| Compound | Symmetry | System | Theory | Remark | Result |
|---|---|---|---|---|---|
| 3C-SiC | F-43m | Al on Si's site next to C on Si's site, in its lowest form at each charge | HSE | a charge isn't stable at this strain; not checked against measurements | transition level above the valence band top at a hydrostatic volume change of -1.5% (+1/0) -0.070 eV; transition level above the valence band top at -2% biaxial strain in the (001) plane in the most favourable orientation (+1/0) -0.209 eV; transition level above the valence band top at +2% biaxial strain in the (001) plane in the most favourable orientation (+1/0) -0.055 eV; transition level above the valence band top at -1% strain under uniaxial stress along [110] in the most favourable orientation (+1/0) -0.107 eV |
| AlN | - | vacancy–Zn defect pair (V(Al)–Zn(Al)), global-minimum configuration found for each charge state | HSE | the spin is unsure; the pair may not be bound; its two charges lie on unlike sites or axes; not checked against measurements | transition level above the valence band top at a hydrostatic volume change of -1.5% (-1/-2) 2.307 eV; transition level above the valence band top at a hydrostatic volume change of +1.5% (-1/-2) 2.278 eV; transition level above the valence band top at -2% biaxial strain in the (001) plane (-1/-2) 2.590 eV; transition level above the valence band top at +2% biaxial strain in the (001) plane (-1/-2) 1.991 eV; transition level above the valence band top at -1% strain under uniaxial stress along [100] in the most favourable orientation (-1/-2) 2.340 eV; transition level above the valence band top at +1% strain under uniaxial stress along [100] in the most favourable orientation (-1/-2) 2.221 eV |